Simulation summary

r2SCAN on r2SCAN+rVV10 geometries predicts that a surface Mo atom (bonded to H and 10 Mo; level with the adsorbate-free surface's top heavy atom; one of 6 alike) beside reacted GeH4 (split into GeH (on Mo) and 3 × H (on Mo)) on clean Mo(110) (surface concentration Γ = 0.89 nm⁻²) (remark: other products may be lower) has a Bader charge on Mo in the ground state of 0.08 e, a Bader charge of Mo with the core hole (hole charge included) of -0.36 e and an initial-state Mo 3d5/2 CLS range over like atoms (max − min) of 0.06 eV.